DFT results

compound & symmetry & theory & bulk modulus B0 [GPa] \\
\hline
CaCd2Sb2 & P-3m1, no. 164 & PET-OMAD-S (machine-learned potential) & 44 \\